compound; symmetry; system; theory; remark; result; observed
ZrIBr₂; Cmcm; Br-site Se (Se(Br)), substituted fraction x = 1/16; r2SCAN+D3(BJ)+SOC; -; density of states within about 0.4 eV of the Fermi level 0.182 states/eV per atom; -
Ba₇Bi₃O₂; I4/mmm; Bi-site Sn (Sn(Bi)) (9-fold site), substituted fraction x = 1/6; HSE06; -; density of states within about 0.4 eV of the Fermi level 0.293 states/eV per atom; -
Ba₂SrZn₂Ga₂; R3̄m; neutral vacancy on the Ba sublattice (V(Ba)), supercell of 28 atoms; r2SCAN+rVV10; -; density of states within about 0.4 eV of the Fermi level 0.793 states/eV per atom; -
Ti₅Ru₄Ga; P4/mmm; -; r2SCAN-L; -; density of states within about 0.4 eV of the Fermi level 0.603 states/eV per atom; -
HfNb₃Mo₂N₆; P3m1; N-site O (O(N)) (site 5 of 6), doped with 4.17% oxygen; r2SCAN; -; density of states within about 0.4 eV of the Fermi level 0.411 states/eV per atom; -
VIr₅; Amm2; -; SCAN+rVV10; -; density of states within about 0.4 eV of the Fermi level 0.804 states/eV per atom; -
Mg3Zn8Al; Cm; -; HSE06; -; density of states within about 0.4 eV of the Fermi level 0.244 states/eV per atom; -
Sr₂Rh₃PtGa₄; P4̄m2; -; TASK; -; density of states within about 0.4 eV of the Fermi level 0.346 states/eV per atom; -
Nb5Si3; P63/mcm; -; TASK; -; density of states within about 0.4 eV of the Fermi level 0.605 states/eV per atom; -
Ta2NbMoB4; Amm2; neutral H interstitial, 24-atom cell; r2SCAN+SOC; -; density of states within about 0.4 eV of the Fermi level 0.306 states/eV per atom; -
Hf₂Ti₃C₄; C2/m; C-site B (B(C)) (next to 1 Hf and 5 Ti), substituted fraction x = 1/12; r2SCAN+D3(BJ); -; density of states within about 0.4 eV of the Fermi level 0.265 states/eV per atom; -
LaFeIn₅; P4/mmm; In-site Pb (Pb(In)) (12-fold site), substituted fraction x = 1/20; HSE06; "not the ground state; doubtful: the cells may be in different spin or electronic states, so their differences needn't come from the stated change"; "density of states within about 0.4 eV of the Fermi level 0.417 states/eV per atom; spin polarisation near the Fermi level -6.15 %; net spin moment of the cell 10.59 μB; largest spin moment on one atom 2.993 μB"; -
TaIr₂Cu; P4/mmm; neutral Ta-on-Cu antisite defect (Ta(Cu)), supercell of 32 atoms; r2SCAN; -; density of states within about 0.4 eV of the Fermi level 0.397 states/eV per atom; -
Ti₄AuN₃; P6₃/mmc; N-site B (B(N)) (site 2 of 2), doped with 16.7% boron; r2SCAN+SOC; -; density of states within about 0.4 eV of the Fermi level 0.475 states/eV per atom; -
CoPd₂Ni₅; R3m; -; optB88-vdW; -; "density of states within about 0.4 eV of the Fermi level 1.423 states/eV per atom; spin polarisation near the Fermi level -60.55 %; largest spin moment on one atom 1.746 μB"; -
D022 vanadium trialuminide; -; vanadium-site La (La(V)), substituted fraction x = 1/9; PBEsol; -; density of states within about 0.4 eV of the Fermi level 0.368 states/eV per atom; -
TiCo2Pt; P4/mmm; neutral Ti vacancy, 32-atom cell; SOGGA; -; "density of states within about 0.4 eV of the Fermi level 1.091 states/eV per atom; spin polarisation near the Fermi level -52.99 %; net spin moment of the cell 16.32 μB; largest spin moment on one atom 1.305 μB"; -
YCoSb₂; P4/nmm; neutral vacancy on the Co sublattice (V(Co)), supercell of 32 atoms; HSE03; -; "density of states within about 0.4 eV of the Fermi level 0.338 states/eV per atom; spin polarisation near the Fermi level -22.07 %; net spin moment of the cell 11.91 μB; largest spin moment on one atom 1.764 μB"; -
Ag₁₂Zn₃Al; P4/mmm; neutral vacancy on the Zn sublattice (V(Zn)) (site 2 of 2), supercell of 32 atoms; LDA; -; density of states within about 0.4 eV of the Fermi level 0.294 states/eV per atom; -
MgScGa6; P4/mmm; Cd substituting for Ga (site 1 of 2), 1 in 24; HSE06; -; density of states within about 0.4 eV of the Fermi level 0.342 states/eV per atom; -
V₂Ru; I4/mmm; -; HSE06; -; density of states within about 0.4 eV of the Fermi level 0.558 states/eV per atom; -
L12 MnPt₃; -; -; rMS-RPBEl; -; "density of states within about 0.4 eV of the Fermi level 0.716 states/eV per atom; spin polarisation near the Fermi level 25.41 %; largest spin moment on one atom 3.905 μB"; ordered moment 3.6 μB (Cu3Au type, for Mn, 77 K, neutron diffraction and magnetization)
TiTaV₂Ge₂; P4mm; Ta-site Sc (Sc(Ta)), substituted fraction x = 1/4; LDA; -; density of states within about 0.4 eV of the Fermi level 0.546 states/eV per atom; -
Hf₄Ru₇Si₆; Im3̄m; -; optB86b-vdW; -; density of states within about 0.4 eV of the Fermi level 0.640 states/eV per atom; -
Sc₂Pt₃Al; R3̄m; -; LDA; -; density of states within about 0.4 eV of the Fermi level 0.607 states/eV per atom; -
La₅Ga₂Sn; I4/mcm; -; r2SCAN; -; density of states within about 0.4 eV of the Fermi level 0.980 states/eV per atom; -
Sc4GeAsTe2; P2/m; Sn substituting for As, 1 in 4; HSE06; -; density of states within about 0.4 eV of the Fermi level 0.242 states/eV per atom; -
Sn₄S₃SeTe₄; P3m1; -; HSE12s; -; density of states within about 0.4 eV of the Fermi level 0.171 states/eV per atom; -
dinickel germanide; P6₃/mmc; Ge-site Cr (Cr(Ge)), doped with 8.33% chromium; HSEsol; doubtful: the cells may be in different spin or electronic states, so their differences needn't come from the stated change; "density of states within about 0.4 eV of the Fermi level 0.374 states/eV per atom; net spin moment of the cell 6.608 μB"; -
La₆Ge₃I₅; P1̄; I-site Se (Se(I)) (site 2 of 3), substituted fraction x = 1/10; r2SCAN+D3(BJ)-ATM; -; density of states within about 0.4 eV of the Fermi level 0.196 states/eV per atom; -
La₃Ir₄P₄; Immm; Ir-site Pt (Pt(Ir)) (4-fold site), substituted fraction x = 1/12; HSE06; -; density of states within about 0.4 eV of the Fermi level 0.246 states/eV per atom; -
D019 Ti₃Sn; P6₃/mmc; -; PBEsol; -; density of states within about 0.4 eV of the Fermi level 1.201 states/eV per atom; -